SiO2 (P21/c), (001) slab, 4.1 Å thick film by GGA-PBEsol → calculated band gap 5.5 eV [observed: bulk SiO2 (amorphous, fused silica): band gap 9.0 eV (298 K)]
Y5PdAl4 (P4/mmm), (110) slab, 5.0 Å thick film by r2SCAN+SOC → calculated band gap 0.0 eV